When a surface O atom (bonded to 3 Ru, and to Si of the adsorbate; 0.2 Å above the adsorbate-free surface's top heavy atom) beside reacted SiH(NMe2)3 (split into C6H18N3Si (on O) and H (on Ru)) on 0.25 ML O(hcp)/Ru(0001)-(2×2) (0.99 nm⁻² coverage) is calculated with r²SCAN on r²SCAN+rVV10 geometries (remark: other products may be lower), the Bader charge on O in the ground state is -1.33 e and the O Bader charge (core-hole state, incl. hole charge) is -0.88 e.
We ran ωB97X-D3(BJ) on gaseous InI3⁺ (doublet, cation of: indium triiodide) and found that its charge on the In atom from Hirshfeld population analysis (HPA) is 0.56 e, its least positive Hirshfeld partial charge among the iodine atoms is 0.08 e, its max. Hirshfeld charge on one I atom is 0.18 e, its Hirshfeld spin density on In is 0.01, its min. Hirshfeld spin on one I atom is 0.00 and its highest iodine atomic spin population (Hirshfeld) is 0.50.
When a 3-atom Ru cluster on Cu(100) (unreacted with the surface) is calculated with r²SCAN+rVV10 (remark: this method missed its lab check; the heaped form may be barely stable, or a saddle), the energy of the heaped or upright form less the flat-lying form is 1.46 eV.
We ran HSE06 on r²SCAN geometries on the recoil ejection of SiCl from the surface of H-passivated Si(111) (one H per top-layer Si) after substitution of Cl for H at 7.8 nm⁻² (center-of-mass impulse on SiCl along the outward normal, with its Si atom 2.06 Å below the highest atom and 3 Si-Si bonds to the substrate, cell area 1.15 nm², T = 0 K) (remark: the same calculation in r2SCAN missed its lab check on differences between elements' cohesive energies) and found that its frozen-fragment dissociation energy for loss of neutral SiCl is 6.22 eV.
When gaseous CF3CH2CHF2 (name: 1,1,1,3,3-pentafluoropropane) is calculated with PBE0-D3(BJ)//ωB97X-D3(BJ) (remark: the ion is at best metastable), the IE_ad is 11.83 eV.
When a Ga atom (bonded to 4 O at 1.78 to 1.90 Å) in amorphous mixed oxide of indium, gallium and zinc in the atomic proportions 2:2:1 (defect-free quenched configuration #4) is calculated with DFT (r2SCAN) (remark: such values missed their lab check; a learned potential made the glass), the NQCC C_Q for Ga-71 is -25.8 MHz and the EFG asymmetry parameter η is 0.44.
When the gas-phase electron-impact dissociative ionization Mo(CO)(PF3) + e⁻ → CO⁺ + Mo(PF3) + 2e⁻ is calculated with r²SCAN-D4//ωB97X-D3(BJ) (remark: not checked against measurements; a ground state's spin is unsure), the thermodynamic threshold (T = 0 K) is 15.93 eV.
When the reaction MoCl5 → MoCl4* + Cl* at a full inhibitor layer of iodoethane (bound by EtI + H* → C2H5* + HI; 4.5 per nm²), less one molecule per cell, on amorphous Al2O3 surface with an OH density of 7.2 nm⁻² (in-plane cell area 1.11 nm², pressure of the gas 10 Pa) is calculated with transition-state theory on optB88-vdW//r²SCAN+rVV10 (remark: not checked against measurements; a higher saddle may lie on the way; a product has no bond to the surface, and might desorb; a surface atom is drawn up, over an unknown barrier; an unconfirmed saddle; one patch of a glass that a learned potential made; other bonds change too; the slab has a lower form; with estimated vibrations), the lg(k_rev/s⁻¹), T = 400 °C is 2.2.
When the gas-phase dissociation TaF4(NHMe) → TaF3(NHMe) + F is calculated with r²SCAN-D4//ωB97X-D3(BJ) (remark: not checked against measurements), the D_0 is 6.35 eV.
We ran r²SCAN with semicore states on a Ga atom (bonded to 4 O at 1.82 to 1.86 Å) in InGaZnO4 (amorphous, quench rate = 3 K/ps) (defect-free quenched configuration #3) (remark: such values missed their lab check; a learned potential made the glass) and found that its NQCC C_Q for Ga-71 is 13.1 MHz.
When a free-standing (101) slab, 1.78 nm thick, of tetragonal WSi2 (tungsten disilicide) (I4/mmm, #139) (18-atomic-layer slab, Si-terminated on both sides, unrelaxed spacing of 0.99 Å to the subsurface W layer) is calculated with PBEsol on rescaled r²SCAN geometries (remark: not checked against measurements), the excess energy with respect to bulk at 0 K is 0.228 eV per atom and the surface excess energy based on nominal area at 0 K is 2.43 J/m^2.
We ran HSE06 on r²SCAN+rVV10 geometries on wurtzite AlN doped with 16.7% B on the cation sites (film orientation (0001), +3% biaxial strain, single quasi-random Al40B8N48 supercell, lowest unconstrained path located for switching 48 formula units) and found that its computed energy gap (at the transition state) is 4.78 eV.
When an As substitutional on Ga in GaN (gallium(III) nitride) (charge +1, spin 1/2, about C3v symmetry, nucleus: Ga with 4 N at 1.93 to 1.99 Å, 5.17 Å from the atom with the most spin, mean of 3 alike) is calculated with hybrid DFT (HSE06) (remark: this charge is never the stable one), the ⁶⁹Ga quadrupole coupling constant is 19.1 MHz, the EFG asymmetry parameter η is 0.14, the ∫(ρ↑ − ρ↓) dV over the atom's Voronoi cell is 0.009 electrons, the s-projected spin magnetization within the atom's PAW sphere is 0.002 electrons, the integrated p spin density inside the atomic PAW sphere is 0.004 electrons and the integrated d spin density inside the atomic PAW sphere is 0.002 electrons.
We ran PBE0-D3(BJ) on the gas-phase reaction InCl3(NMe3) → InCl3 + NMe3 and found that its d(In-N) to the leaving ligand in the reactant is 2.278 angstrom, its total Wiberg-Mayer bond order to the leaving ligand is 0.38, its relaxed bond stiffness (inverse compliance) of the bond being cleaved is 110 N/m, its net Bader charge on the leaving group in the reactant is 0.16 e and its electronic dissociation energy to frozen fragments is 176 kJ/mol.
We ran binary-encounter-Bethe (BEB) theory on Hartree-Fock orbitals with an ωB97M-V threshold on gaseous SiH(OH)3 (name: trihydroxysilane) (remark: not checked against measurements; its ionization threshold is unsure) and found that its total electron ionization cross section at 100 eV is 7.86 Å², its total electron ionization cross section at 200 eV is 6.70 Å², its total electron ionization cross section at 500 eV is 4.15 Å² and its total electron ionization cross section at 1000 eV is 2.57 Å².
We ran ωB97X-D3(BJ) on gaseous ZrCl3(acac)⁺ (doublet, cation of: (acetylacetonato)trichlorozirconium) and found that its largest Cl–Zr–O bond angle is 160 ° and its O-Zr-O bond angle is 73 °.
When interstitial H at the Σ7 (321)[-111] symmetric tilt grain boundary in CsCl-type RuAl (solute coverage 3.0 atoms/nm²) is calculated with LAK + Landauer transport (remark: the same calculation in r2SCAN missed its lab check on pure metals' clean boundaries; may not be converged), the segregation-induced change in GB specific resistance is 0.37 fΩ m², the areal resistance is 1.55 fΩ m², the average probability of electron reflection is 67.8 % and the specific Landauer conductance (per unit area) is 0.4387 ×10¹⁵ S/m².
When gas-phase negative ion formation via e⁻ + SbFCl2 → SbFCl⁻ + Cl is calculated with r²SCAN-D4//ωB97X-D3(BJ) (remark: not checked against measurements; a ground state's spin is unsure), the thermodynamic threshold (T = 0 K) is 2.01 eV.
When Ta(N(CH3)2)5(NH3) adsorbed on N-terminated ε-TaN(10-11) is calculated with r²SCAN+rVV10//rev-vdW-DF2 (remark: the same calculation in rev-vdW-DF2 missed its lab check; some starts fell apart, so it may be short-lived), the energy of formation from Ta(s), CH4(g), NH3(g) and H2(g) is 7.04 eV.
We ran binary-encounter-Bethe (BEB) theory on Hartree-Fock orbitals with an ωB97M-V threshold on gaseous Mn(MeCp) (name: (methylcyclopentadienyl)manganese) (remark: not checked against measurements; Hartree-Fock's electronic state may differ from DFT's) and found that its total electron ionization cross section at 50 eV is 16.4 Å², its total electron ionization cross section at 70 eV is 17.1 Å², its total electron ionization cross section at 100 eV is 16.5 Å², its total electron ionization cross section at 200 eV is 13.1 Å², its total electron ionization cross section at 500 eV is 7.82 Å² and its total electron ionization cross section at 1000 eV is 4.78 Å².
We ran rev-vdW-DF2 on *CHC + *O → *C2 + *OH on Rh(211) and found that its carbon-hydrogen distance in the activated complex (bond being broken) is 1.44 angstrom, its transition-state H–O distance for the bond being formed is 1.28 angstrom, its imaginary frequency of the transition state (magnitude, rigid slab) is 1695 cm-1, its Bader charge on the adsorbate in the transition state (net) is -1.17 e and its zero-point energy correction to the forward activation energy is -0.15 eV.
We ran HSE06 on r²SCAN geometries on an O atom (bonded to 1 Ga and 3 Zn; 2.98 Å from the defect) at an O vacancy holding one H (charge +1; as H on metal; the missing O was bonded to 2 Ga and 1 Zn; nearest metals Ga at 1.7 Å, Zn at 2.9 Å, Ga at 3.0 Å, Zn at 3.4 Å and Zn at 3.4 Å) in amorphous GaZnO_x (Ga/Zn = 1/2) (remark: such values missed their lab check; a learned potential made the glass; the sign means little, as η is near 1) and found that its oxygen-17 quadrupolar coupling C_Q is -3.56 MHz.
When the surface dissociation step CH3CHCH2* + * → CH3CCH2* + H* on Al/Rh-terminated RhAl(110) is calculated with r²SCAN+rVV10//rev-vdW-DF2 (remark: the same calculation in rev-vdW-DF2 missed its lab check), the activation energy (Ea) relative to the adsorbed reactant state is 0.82 eV and the apparent activation energy relative to the gas-phase reactant is -0.37 eV.
When pseudomorphic Ti on Au(111) is calculated with DFT-PBEsol (remark: the same calculation in r2SCAN+rVV10 missed its lab check on wetting), the film growth energy per atom for ML 1 with unstrained bulk metal as the reference (negative sign = wetting) is 0.29 eV, the per-atom energy of added monolayer 2 with the unstrained bulk metal as zero is -0.23 eV, the per-atom energy of added monolayer 3 with the unstrained bulk metal as zero is 0.08 eV, the formation energy of the first monolayer per unit area, from the bulk metal and the bare substrate is 0.65 J/m^2, the monolayer binding energy per adatom, relative to atoms in vacuum, for the first ML (> 0 if bound) is 5.53 eV and the energy cost per atom of placing the first monolayer in the second layer, with the substrate's top layer above it is -0.99 eV.
When an isolated system of one neutral fluorine atom and one neutral rhenium atom (zero of energy at infinitely separated atoms, lowest electronic state obtained) is calculated with scalar-relativistic LDA (remark: not checked against measurements; lacks spin-orbit coupling, which matters here), the two-body interaction energy at 1.4 Å separation is 0.751 eV, the two-body interaction energy at 1.5 Å separation is -2.572 eV and the two-body interaction energy at 1.6 Å separation is -4.502 eV.
We ran optB88-vdW//r²SCAN+rVV10 on the reaction Mo(MeCp)(CO)2(NO) → Mo(MeCp)(CO)(NO)* + CO (Mo(MeCp)(CO)2(NO) = dicarbonyl(methylcyclopentadienyl)(nitrosyl)molybdenum) on methylated amorphous SiO2 with 2.8 × 10¹⁴ Si-CH3/cm² and 1.4 × 10¹⁴ OH/cm² (SiOCH model) (A = 1.45 nm² per cell) (remark: r2SCAN+rVV10 missed its lab check on barriers; from a constrained structure, not a true saddle; one patch of a glass that a learned potential made; the slab may have a lower form) and found that its transition-state energy relative to the adsorbed state is 1.79 eV and its transition-state energy referenced to the reactants at infinite separation is 0.75 eV.
When an isolated system of one neutral boron atom and one neutral aluminum atom (lowest-lying state found, unrestricted orbitals) is calculated with scalar-relativistic r²SCAN (remark: spin-contaminated, so the true ground state's may differ), the Nα − Nβ at R = 1.3 Å is 2, the Nα − Nβ at R = 1.4 Å is 2, the Nα − Nβ at R = 1.5 Å is 2, the Nα − Nβ at R = 1.6 Å is 2 and the Nα − Nβ at R = 1.8 Å is 2.
When the (111) face of Al3Sc (scandium trialuminide) (L12 structure, unreconstructed) is calculated with LDA on rescaled PBEsol geometries (remark: not checked against measurements), the specific surface energy is 1.50 J/m^2.
We ran r²SCAN+rVV10//rev-vdW-DF2 on surface decomposition of SiCl3OCH(CH3)2* to SiCl2OCH(CH3)2* + Cl* on the Si termination of TiSi2(111) in the C54 phase (remark: the same calculation in rev-vdW-DF2 missed its lab check) and found that its activation energy (Ea) relative to the adsorbed reactant state is 0.83 eV and its apparent activation energy relative to the gas-phase reactant is 0.24 eV.
When a free-standing [2-1-10] NW (diameter 1.21 nm) of hexagonal WC (tungsten carbide) (P-6m2, #187) (32 atoms/cell, cell formula W16C16, 300 K, I ∥ wire axis) is calculated with DFT (r2SCAN) (remark: not checked against measurements; magnetic here, unlike the bulk, perhaps spuriously; functionals differ widely on its moments; its moments gain little, and may vanish with more k-points), the ballistic Landauer conductance is 7.29 G₀, the area-specific ballistic conductance G_bal/A is 0.492 ×10¹⁵ S/m², the conductance per unit cross section relative to bulk in the ballistic limit is 1.86, the bulk-normalized conductivity (CRTA, same τ as bulk) is 1.49 and the ratio of majority-spin to total ballistic conductance is 51 %.
We ran rev-vdW-DF2 on Ir(111) with adsorbed CH3C(CH2)(CH3)NH2 and found that its net adsorbate charge (Bader partitioning of the electron density) is 0.07 e, its work function change upon adsorption at one adsorbate per 1.03 nm² is -1.38 eV and its top harmonic vibrational frequency of the adsorbed species is 3361 cm-1.
We ran RPBE//r²SCAN+rVV10 on the removal of one surface atom as SiCl(g) on Cl-terminated Si0.5Ge0.5(100)-(2×1) (one Cl per dimer atom) after adsorption of 3.3 O atoms/nm² (surface area of 1.23 nm² per cell) (remark: not checked against measurements; a rebuilt layer, which a real surface needn't reach; an upper bound; one random arrangement of the alloy) and found that its removal energy of the most easily removed site found, with surface species providing any ligands is 4.40 eV.